Calculations on carbon [Fd-3m, cubic] (shear plane (111), shear direction [1-10], remaining stresses zero) with r²SCAN yield a distance between the C-C neighbours that the load stretches most (at 30.6% shear strain) of 1.716 Å.